r2SCAN meta-GGA predicts that a-Ti–Ta–W–B (30 at.% Ti, 23 at.% Ta, 15 at.% W and 32 at.% B) (remark: a learned potential made the glass) has a Kubo-Greenwood resistivity at 300 K of 195 μΩ cm.
r2SCAN meta-GGA predicts that amorphous W61Si17Zr13Ti9 (remark: a learned potential made the glass) has a Kubo-Greenwood resistivity at 300 K of 178 μΩ cm.
r2SCAN meta-GGA gives a-Ti–W–B (64 at.% Ti, 6 at.% W and 30 at.% B) (remark: a learned potential made the glass) a Kubo-Greenwood resistivity at 300 K of 208 μΩ cm.
r2SCAN meta-GGA gives amorphous Ni55Zr26N10W9 (remark: a learned potential made the glass) a Kubo-Greenwood resistivity at 300 K of 200 μΩ cm.